Calculated properties

With PBEsol, we obtain for Pd4PtTe in C2/m (remark: doubtful: the cell and its end members may not have kept one structure) an excess enthalpy over a mechanical mixture of C2/m Pd5Te and C2/m Pt5Te of -10.91 meV atom⁻¹.